Relaxed structures from a DFT study of NbBr5 adsorbed on Si-terminated NbSi2(10-12) precovered with 13.7 Si per nm²

They can include metastable forms and reference structures, such as a clean host or a free molecule. Learned potentials proposed many of the starting structures, and made any amorphous part.

A slab (Br5Nb28Si81), relaxed in rev-vdW-DF2 with the first 45 atoms held:
114
Lattice="14.3393 0 0 -4.658 10.7008 0 0 0 27.5" pbc="T T F"
Si 10.837 1.617 6
Si 6.56 2.243 6.037
Si -0.275 5.184 6
Si 9.787 5.81 6.037
Si 2.952 8.751 6
Si -1.325 9.377 6.037
Si 13.782 0.504 6.487
Si 2.67 4.071 6.487
Si 5.897 7.638 6.487
Nb 8.364 0.541 6.881
Si 4.105 1.081 6.863
Nb 11.592 4.108 6.881
Si 7.332 4.648 6.863
Nb 0.479 7.674 6.881
Si 10.559 8.215 6.863
Nb 0.284 2.986 7.313
Nb 3.511 6.553 7.313
Nb 6.738 10.12 7.313
Nb 1.702 0.082 7.744
Nb 4.929 3.648 7.744
Nb 8.156 7.215 7.744
Si 9.119 3.031 7.763
Si -1.993 6.598 7.763
Si 1.234 10.165 7.763
Si 12.238 1.901 8.138
Si 1.126 5.468 8.138
Si 4.353 9.035 8.138
Si 6.803 2.023 8.588
Si 2.526 2.649 8.626
Si 10.03 5.59 8.588
Si 5.753 6.216 8.626
Si -1.082 9.157 8.588
Si 8.981 9.783 8.626
Si 9.748 0.911 9.076
Si -1.364 4.478 9.076
Si 1.863 8.045 9.076
Nb 4.331 0.947 9.47
Si 0.071 1.487 9.451
Nb 7.558 4.514 9.47
Si 3.298 5.054 9.451
Nb 10.785 8.081 9.47
Si 6.525 8.621 9.451
Nb 10.589 3.393 9.901
Nb -0.523 6.96 9.901
Nb 2.704 10.526 9.901
Nb 11.997 0.478 10.345
Si 5.08 3.43 10.307
Nb 0.888 4.07 10.348
Si 8.326 7.014 10.325
Nb 4.113 7.636 10.323
Si -2.812 10.552 10.317
Si 8.21 2.274 10.701
Si 11.465 5.843 10.702
Si 0.309 9.428 10.7
Si 12.856 3.054 11.127
Si 5.943 5.976 11.135
Si 2.787 2.441 11.173
Si 1.728 6.64 11.162
Si 9.24 9.546 11.17
Si 4.93 10.169 11.21
Si 9.007 4.889 11.593
Si 5.748 1.347 11.671
Si -2.137 8.412 11.652
Nb 0.313 1.32 12.122
Si 10.403 1.915 12.108
Nb 3.542 4.964 12.069
Si -0.745 5.506 12.115
Nb 6.753 8.474 12.12
Si 2.484 9.031 12.105
Nb 3.333 0.239 12.417
Nb 6.579 3.794 12.403
Nb 9.773 7.341 12.507
Si 1.244 3.778 12.88
Nb 11.198 4.434 12.926
Si 4.235 7.503 12.924
Nb 0.081 8.04 12.921
Si 12.164 0.193 12.967
Nb 7.998 0.864 12.984
Si 7.476 6.146 13.066
Si 4.273 2.694 13.257
Si -3.549 9.684 13.345
Si 12.785 2.533 13.488
Si 8.846 3.33 13.534
Si 0.993 10.448 13.553
Si 1.705 6.033 13.672
Si -2.222 6.803 13.75
Si 5.341 10.154 13.85
Si 8.456 8.673 14.355
Si 1.518 1.965 14.481
Si 4.343 5.647 14.536
Si 6.059 7.684 14.601
Si -1.538 9.773 14.748
Si 13.958 0.293 14.75
Si 6.766 4.784 14.934
Si 3.746 1.362 15.214
Si 8.8 6.274 15.152
Si 1.434 7.868 15.211
Si 3.191 9.564 15.229
Si -1.747 4.041 15.333
Si 0.76 4.209 15.272
Si 8.723 1.931 15.47
Si 10.021 4.197 15.518
Si 6.617 0.828 15.55
Si -1.004 7.677 15.641
Si 2.438 5.827 16.143
Si 12.712 1.755 16.205
Si 5.26 9.152 16.31
Si 10.58 0.731 16.357
Br 8.88 9.855 18.031
Br 1.667 1.779 18.426
Br 10.618 1.329 18.692
Br -1.157 4.015 18.712
Nb 13.607 1.561 18.763
Br 13.105 1.17 21.139

A slab (Br5Nb28Si81, net moment 0.7 μB), relaxed in rev-vdW-DF2 with the first 45 atoms held:
114
Lattice="14.3393 0 0 -4.658 10.7008 0 0 0 27.5" pbc="T T F"
Si 10.837 1.617 6
Si 6.56 2.243 6.037
Si -0.275 5.184 6
Si 9.787 5.81 6.037
Si 2.952 8.751 6
Si -1.325 9.377 6.037
Si 13.782 0.504 6.487
Si 2.67 4.071 6.487
Si 5.897 7.638 6.487
Nb 8.364 0.541 6.881
Si 4.105 1.081 6.863
Nb 11.592 4.108 6.881
Si 7.332 4.648 6.863
Nb 0.479 7.674 6.881
Si 10.559 8.215 6.863
Nb 0.284 2.986 7.313
Nb 3.511 6.553 7.313
Nb 6.738 10.12 7.313
Nb 1.702 0.082 7.744
Nb 4.929 3.648 7.744
Nb 8.156 7.215 7.744
Si 9.119 3.031 7.763
Si -1.993 6.598 7.763
Si 1.234 10.165 7.763
Si 12.238 1.901 8.138
Si 1.126 5.468 8.138
Si 4.353 9.035 8.138
Si 6.803 2.023 8.588
Si 2.526 2.649 8.626
Si 10.03 5.59 8.588
Si 5.753 6.216 8.626
Si -1.082 9.157 8.588
Si 8.981 9.783 8.626
Si 9.748 0.911 9.076
Si -1.364 4.478 9.076
Si 1.863 8.045 9.076
Nb 4.331 0.947 9.47
Si 0.071 1.487 9.451
Nb 7.558 4.514 9.47
Si 3.298 5.054 9.451
Nb 10.785 8.081 9.47
Si 6.525 8.621 9.451
Nb 10.589 3.393 9.901
Nb -0.523 6.96 9.901
Nb 2.704 10.526 9.901
Nb 11.989 0.484 10.348
Si 5.102 3.443 10.34
Nb 0.881 4.084 10.348
Si 8.303 7.002 10.33
Nb 4.121 7.617 10.34
Si -2.821 10.544 10.297
Si 8.218 2.285 10.689
Si 11.46 5.843 10.711
Si 0.325 9.423 10.694
Si 2.75 2.44 11.115
Si 12.857 3.041 11.16
Si 5.971 5.95 11.203
Si 1.73 6.682 11.185
Si 9.231 9.583 11.152
Si 4.952 10.15 11.171
Si 5.715 1.318 11.609
Si 9.019 4.865 11.595
Si -2.144 8.418 11.654
Nb 0.342 1.354 12.131
Si 10.383 1.924 12.111
Nb 3.503 4.971 12.076
Si -0.745 5.504 12.109
Nb 6.772 8.429 12.109
Si 2.549 9.044 12.201
Nb 3.336 0.224 12.319
Nb 9.788 7.38 12.477
Nb 6.556 3.721 12.56
Nb 7.94 0.957 12.881
Si 1.224 3.802 12.9
Nb 11.224 4.446 12.941
Si 12.024 0.169 12.989
Si 4.32 7.539 12.986
Nb 0.07 8.073 12.952
Si 4.11 2.679 13.173
Si 7.54 6.105 13.223
Si -3.57 9.761 13.308
Si 12.816 2.495 13.578
Si 8.908 3.346 13.621
Si 1.01 10.45 13.562
Si 1.571 6.06 13.71
Si -2.214 6.779 13.748
Si 5.168 10.167 13.769
Si 8.415 8.742 14.329
Si 1.637 2.052 14.54
Si 3.955 5.74 14.576
Si 13.863 0.367 14.669
Si 6.201 7.673 14.705
Si -1.582 9.777 14.681
Si 6.261 1.883 14.82
Si 6.14 4.9 14.847
Si 9.603 6.228 14.765
Si 3.836 1.259 15.149
Si 0.748 4.231 15.329
Si 1.285 8.027 15.32
Si 8.744 1.618 15.376
Si -1.707 3.981 15.408
Si 10.134 4.08 15.58
Si -1.108 7.722 15.663
Si 5.1 9.344 16.022
Si 2.732 9.951 16.126
Si 2.242 5.955 16.236
Si 10.749 0.787 16.37
Si 12.969 1.74 16.432
Br 6.913 4.481 17.049
Nb 7.065 1.657 17.408
Br 4.413 1.684 17.635
Br 9.703 1.565 18.402
Br 2.293 9.864 18.502
Br 6.892 2.561 19.828

A slab (Br5Nb28Si81), relaxed in rev-vdW-DF2 with the first 45 atoms held:
114
Lattice="14.3393 0 0 -4.658 10.7008 0 0 0 27.5" pbc="T T F"
Si 10.837 1.617 6
Si 6.56 2.243 6.037
Si -0.275 5.184 6
Si 9.787 5.81 6.037
Si 2.952 8.751 6
Si -1.325 9.377 6.037
Si 13.782 0.504 6.487
Si 2.67 4.071 6.487
Si 5.897 7.638 6.487
Nb 8.364 0.541 6.881
Si 4.105 1.081 6.863
Nb 11.592 4.108 6.881
Si 7.332 4.648 6.863
Nb 0.479 7.674 6.881
Si 10.559 8.215 6.863
Nb 0.284 2.986 7.313
Nb 3.511 6.553 7.313
Nb 6.738 10.12 7.313
Nb 1.702 0.082 7.744
Nb 4.929 3.648 7.744
Nb 8.156 7.215 7.744
Si 9.119 3.031 7.763
Si -1.993 6.598 7.763
Si 1.234 10.165 7.763
Si 12.238 1.901 8.138
Si 1.126 5.468 8.138
Si 4.353 9.035 8.138
Si 6.803 2.023 8.588
Si 2.526 2.649 8.626
Si 10.03 5.59 8.588
Si 5.753 6.216 8.626
Si -1.082 9.157 8.588
Si 8.981 9.783 8.626
Si 9.748 0.911 9.076
Si -1.364 4.478 9.076
Si 1.863 8.045 9.076
Nb 4.331 0.947 9.47
Si 0.071 1.487 9.451
Nb 7.558 4.514 9.47
Si 3.298 5.054 9.451
Nb 10.785 8.081 9.47
Si 6.525 8.621 9.451
Nb 10.589 3.393 9.901
Nb -0.523 6.96 9.901
Nb 2.704 10.526 9.901
Si 5.083 3.431 10.311
Nb 0.884 4.065 10.346
Si 8.327 7.019 10.325
Nb 4.114 7.633 10.316
Si -2.816 10.552 10.32
Nb 12.002 0.482 10.357
Si 8.213 2.277 10.697
Si 11.471 5.846 10.699
Si 0.31 9.431 10.691
Si 5.946 5.982 11.141
Si 2.774 2.435 11.187
Si 12.847 3.062 11.165
Si 1.729 6.639 11.157
Si 9.248 9.544 11.179
Si 4.94 10.165 11.2
Si 8.994 4.891 11.585
Si -2.141 8.424 11.647
Si 5.735 1.357 11.673
Si 10.417 1.899 12.099
Nb 3.537 4.96 12.05
Si -0.726 5.506 12.099
Nb 6.772 8.478 12.138
Si 2.487 9.021 12.107
Nb 0.296 1.331 12.166
Nb 3.34 0.224 12.391
Nb 6.564 3.804 12.425
Nb 9.794 7.322 12.51
Nb 7.983 0.852 12.946
Si 1.25 3.787 12.884
Nb 11.188 4.449 12.92
Si 4.27 7.519 12.92
Nb 0.081 8.04 12.899
Si 12.182 0.217 12.998
Si 7.491 6.144 13.063
Si 4.249 2.683 13.26
Si -3.56 9.688 13.35
Si 8.873 3.283 13.483
Si 0.98 10.444 13.536
Si 12.787 2.597 13.604
Si 1.708 6.043 13.648
Si -2.191 6.79 13.772
Si 5.348 10.163 13.845
Si 8.491 8.628 14.395
Si 4.317 5.653 14.484
Si 1.381 2.057 14.605
Si 6.113 7.658 14.621
Si -1.556 9.788 14.736
Si 13.961 0.269 14.793
Si 6.74 4.941 15.007
Si 8.989 6.231 15.065
Si 3.627 1.397 15.198
Si 1.44 7.867 15.193
Si 3.178 9.555 15.17
Si 0.722 4.337 15.3
Si -1.719 4.48 15.254
Si 8.614 1.879 15.359
Si 6.539 0.782 15.543
Si 10.04 4.106 15.496
Si -0.971 7.707 15.65
Si 12.443 1.912 16.015
Si 2.491 5.856 16.118
Si 10.446 0.702 16.29
Si 5.197 9.11 16.307
Br 10.57 6.353 17.622
Nb 11.641 3.987 17.695
Br -0.404 5.153 18.024
Br 13.49 1.742 18.128
Br 10.047 1.872 18.414
Br 11.461 4.239 20.235

A slab (Br5Nb28Si81), relaxed in rev-vdW-DF2 with the first 45 atoms held:
114
Lattice="14.3393 0 0 -4.658 10.7008 0 0 0 27.5" pbc="T T F"
Si 10.837 1.617 6
Si 6.56 2.243 6.037
Si -0.275 5.184 6
Si 9.787 5.81 6.037
Si 2.952 8.751 6
Si -1.325 9.377 6.037
Si 13.782 0.504 6.487
Si 2.67 4.071 6.487
Si 5.897 7.638 6.487
Nb 8.364 0.541 6.881
Si 4.105 1.081 6.863
Nb 11.592 4.108 6.881
Si 7.332 4.648 6.863
Nb 0.479 7.674 6.881
Si 10.559 8.215 6.863
Nb 0.284 2.986 7.313
Nb 3.511 6.553 7.313
Nb 6.738 10.12 7.313
Nb 1.702 0.082 7.744
Nb 4.929 3.648 7.744
Nb 8.156 7.215 7.744
Si 9.119 3.031 7.763
Si -1.993 6.598 7.763
Si 1.234 10.165 7.763
Si 12.238 1.901 8.138
Si 1.126 5.468 8.138
Si 4.353 9.035 8.138
Si 6.803 2.023 8.588
Si 2.526 2.649 8.626
Si 10.03 5.59 8.588
Si 5.753 6.216 8.626
Si -1.082 9.157 8.588
Si 8.981 9.783 8.626
Si 9.748 0.911 9.076
Si -1.364 4.478 9.076
Si 1.863 8.045 9.076
Nb 4.331 0.947 9.47
Si 0.071 1.487 9.451
Nb 7.558 4.514 9.47
Si 3.298 5.054 9.451
Nb 10.785 8.081 9.47
Si 6.525 8.621 9.451
Nb 10.589 3.393 9.901
Nb -0.523 6.96 9.901
Nb 2.704 10.526 9.901
Si 5.095 3.433 10.318
Si 8.337 7.013 10.33
Nb 4.114 7.632 10.312
Si -2.82 10.54 10.303
Nb 11.987 0.485 10.379
Nb 0.886 4.076 10.357
Si 8.204 2.292 10.7
Si 11.461 5.837 10.723
Si 0.322 9.417 10.693
Si 2.757 2.435 11.141
Si 5.937 5.962 11.114
Si 12.859 3.039 11.165
Si 1.733 6.639 11.167
Si 9.234 9.574 11.184
Si 4.93 10.185 11.174
Si 5.722 1.331 11.645
Si 9.008 4.853 11.618
Si -2.139 8.4 11.664
Nb 0.365 1.352 12.13
Si 10.351 1.939 12.098
Nb 3.55 4.957 12.066
Si -0.741 5.502 12.127
Nb 6.74 8.504 12.083
Si 2.529 9.047 12.136
Nb 3.344 0.203 12.329
Nb 6.538 3.798 12.504
Nb 9.767 7.349 12.543
Nb 7.938 0.944 12.902
Si 1.231 3.847 12.922
Si 4.236 7.472 12.918
Nb 0.095 8.036 12.942
Nb 11.202 4.428 12.962
Si 7.456 6.206 12.995
Si 11.918 0.164 13.15
Si 4.155 2.644 13.206
Si -3.569 9.726 13.333
Si 12.832 2.474 13.547
Si 0.995 10.387 13.534
Si 8.847 3.336 13.641
Si 1.799 6.121 13.714
Si -2.192 6.774 13.757
Si 4.956 9.884 13.781
Si 8.394 8.78 14.335
Si 1.702 2.058 14.547
Si 4.446 5.577 14.544
Si 6.036 7.659 14.635
Si 14.039 0.434 14.712
Si -1.561 9.75 14.702
Si 6.907 4.908 14.922
Si 9.188 6.131 14.889
Si 6.445 1.357 15.084
Si 3.9 1.228 15.189
Si 0.852 4.276 15.326
Si 1.387 7.983 15.298
Si -1.625 3.938 15.401
Si 10.977 0.63 15.595
Si 8.92 1.827 15.568
Si 10.224 4.082 15.581
Si -1.029 7.678 15.658
Si 2.503 5.923 16.138
Si 2.861 9.862 16.107
Si 5.232 9.278 16.22
Si 12.962 1.692 16.469
Br 7.026 4.182 17.385
Nb 7.148 1.521 17.583
Br 4.419 1.638 17.67
Br 9.601 1.401 18.445
Br 2.173 9.66 18.417
Br 6.71 2.147 20.055

A slab (Nb27Si81), relaxed in rev-vdW-DF2 with the first 45 atoms held:
108
Lattice="14.3393 0 0 -4.658 10.7008 0 0 0 27.5" pbc="T T F"
Si 10.837 1.617 6
Si 6.56 2.243 6.037
Si -0.275 5.184 6
Si 9.787 5.81 6.037
Si 2.952 8.751 6
Si -1.325 9.377 6.037
Si 13.782 0.504 6.487
Si 2.67 4.071 6.487
Si 5.897 7.638 6.487
Nb 8.364 0.541 6.881
Si 4.105 1.081 6.863
Nb 11.592 4.108 6.881
Si 7.332 4.648 6.863
Nb 0.479 7.674 6.881
Si 10.559 8.215 6.863
Nb 0.284 2.986 7.313
Nb 3.511 6.553 7.313
Nb 6.738 10.12 7.313
Nb 1.702 0.082 7.744
Nb 4.929 3.648 7.744
Nb 8.156 7.215 7.744
Si 9.119 3.031 7.763
Si -1.993 6.598 7.763
Si 1.234 10.165 7.763
Si 12.238 1.901 8.138
Si 1.126 5.468 8.138
Si 4.353 9.035 8.138
Si 6.803 2.023 8.588
Si 2.526 2.649 8.626
Si 10.03 5.59 8.588
Si 5.753 6.216 8.626
Si -1.082 9.157 8.588
Si 8.981 9.783 8.626
Si 9.748 0.911 9.076
Si -1.364 4.478 9.076
Si 1.863 8.045 9.076
Nb 4.331 0.947 9.47
Si 0.071 1.487 9.451
Nb 7.558 4.514 9.47
Si 3.298 5.054 9.451
Nb 10.785 8.081 9.47
Si 6.525 8.621 9.451
Nb 10.589 3.393 9.901
Nb -0.523 6.96 9.901
Nb 2.704 10.526 9.901
Nb 11.992 0.491 10.327
Si 5.099 3.43 10.32
Si 8.311 6.987 10.329
Nb 4.118 7.631 10.317
Si -2.81 10.551 10.316
Nb 0.881 4.08 10.352
Si 8.21 2.277 10.723
Si 11.453 5.841 10.712
Si 0.316 9.428 10.697
Si 2.751 2.431 11.128
Si 12.854 3.064 11.171
Si 5.961 5.974 11.165
Si 1.728 6.648 11.158
Si 9.235 9.578 11.156
Si 4.948 10.149 11.169
Si 5.753 1.306 11.636
Si -2.131 8.419 11.645
Si 8.988 4.833 11.651
Nb 0.316 1.345 12.134
Si 10.389 1.923 12.13
Nb 3.534 4.964 12.057
Si -0.749 5.508 12.116
Nb 6.777 8.479 12.143
Si 2.493 9.028 12.108
Nb 3.352 0.238 12.394
Nb 6.582 3.759 12.482
Nb 9.783 7.363 12.47
Si 12.197 0.203 12.909
Si 1.211 3.808 12.908
Si 4.228 7.465 12.919
Nb 0.083 8.058 12.914
Nb 7.963 0.87 12.97
Nb 11.203 4.469 12.954
Si 4.173 2.704 13.151
Si 7.482 6.133 13.167
Si -3.587 9.728 13.294
Si 12.748 2.488 13.601
Si 1.004 10.441 13.637
Si 8.907 3.246 13.716
Si 1.731 6.077 13.682
Si -2.204 6.811 13.743
Si 5.305 10.089 13.807
Si 8.514 8.706 14.401
Si 4.351 5.609 14.528
Si 1.638 2.009 14.558
Si 6.034 7.677 14.611
Si 6.365 2.301 14.692
Si -1.555 9.747 14.705
Si 14.015 0.414 14.756
Si 9.359 6.316 14.853
Si 3.951 1.288 15.145
Si 6.727 4.882 15.126
Si 1.485 8.02 15.167
Si 3.188 9.846 15.24
Si -1.752 4.113 15.346
Si 0.783 4.27 15.304
Si -0.962 7.685 15.627
Si 10.702 0.743 15.706
Si 8.365 1.425 15.745
Si 10.049 4.183 15.656
Si 2.459 5.94 16.11
Si 12.759 1.799 16.293
Si 5.29 9.224 16.279
